Compound  Space group  System  Method  Remark  Substitutional energy [eV]
B11 ZrAg  P4/nmm, #129  indium substituting for silver (In_Ag), 1-in-16 replacement  PBEsol  doubtful  0.09
rock-salt HfC  -  zirconium substituting for hafnium (Zr_Hf), 1-in-16 replacement  MACE-MPA-0 (machine-learned potential)  -  0.35
Hf2CO  R-3m, #166  titanium substituting for hafnium (Ti_Hf), 1-in-14 replacement  r2SCAN  -  -0.07
Li2ZnGe  F-43m, #216  copper substituting for zinc (Cu_Zn), 1-in-8 replacement  PBEsol  -  -0.41
Li6SbBi  R-3m, #166  germanium substituting for bismuth (Ge_Bi), -0.5% biaxial strain in the (0001) plane (cubic {111}), 1 in 4 substituted  PBEsol  doubtful  1.11
In3GaSe2S2  P3m1, #156  tellurium substituting for selenium (Te_Se) (site 1 of 2), 1-in-8 replacement  PET-MAD-S 1.6+D3(BJ) (machine-learned potential)  -  0.69
W4S5Te3  P3m1, #156  molybdenum substituting for tungsten (Mo_W) (site 4 of 4), 1-in-12 replacement  PET-OMat-S+D3(BJ) (machine-learned potential)  -  -0.20
AsSbSe3  Pnma, #62  magnesium substituting for antimony (Mg_Sb), 1-in-8 replacement  rVV10  -  -1.17
KBi2  I4_1/amd, no. 141  Rb-on-K substitution, +3.6% biaxial strain in the (001) plane, 1/8 doping  RPBE  doubtful: it includes the strain energy of another functional's geometry  -0.05
ZnSe2O5  Pbcn, #60  nitrogen substituting for oxygen (N_O) (site 1 of 3), 1-in-20 replacement  r2SCAN+D4  -  4.04
HfZrSe3Te  P3m1, #156  bismuth substituting for tellurium (Bi_Te), 1-in-4 replacement  rev-vdW-DF2  -  1.42
NaLiSn4As4  P-1, #2  indium substituting for tin (In_Sn) (site 1 of 2), 1-in-12 replacement  PET-OMat-S (machine-learned potential)  -  0.16
wurtzite GaN  P63mc, #186  indium substituting for gallium (In_Ga), 1-in-18 replacement  PBEsol  doubtful: it includes the strain energy of another functional's geometry  1.48
SrSnO3  Imma, #74  nitrogen substituting for oxygen (N_O) (3-fold site), 1-in-24 replacement  PBE  -  5.09
BPS4  I-4  Si substituting for B, 1 in 5  PBEsol  -  0.95
KSrVO4  Pnma, #62  yttrium substituting for strontium (Y_Sr), 1-in-4 replacement  PBE  -  0.30